## Sn2HgBi2(100) (P4/mbm), 8.6 Å film
HSEsol+SOC results
electron work function: 4.21 eV

## Fe4PtNi(110) (Pmmm), 4.2 Å film
PBEsol results
electron work function: 4.93 eV